{"compound": "monoclinic SrNiSb", "space_group": "#12", "method": "r2SCAN+rVV10", "shear modulus [GPa]": 22.0, "Young's modulus [GPa]": 57.7, "Poisson ratio": 0.31, "density [g/cm³]": 5.92, "hydrostatic bulk modulus [GPa]": 49.3, "universal anisotropy index": 1.6}